Simulation summary

crystal  case  theory  remark  initial-state Ga 1s binding-energy shift (relative to its element's mean in the defect-free film) [eV]  initial-state Ga 1s binding-energy shift (relative to the same atom without the defect) [eV]
amorphous gallium zinc oxide with an atomic Ga:Zn ratio of 5:1  Ga atom (bonded to 4 O; 3.94 Å from the defect) at interstitial H (charge -1; as H on metal; nearest metals Zn at 1.7 Å, Ga at 1.7 Å, Zn at 3.1 Å, Ga at 3.2 Å and Zn at 3.2 Å)  r2SCAN meta-GGA  not checked against measurements; a learned potential made the glass; usually not the lowest form at this charge; includes a lasting rearrangement of the glass; without the cell's charged background, about 0.2 eV higher per unit of positive charge; with the core hole its sign may differ  -0.27  -0.29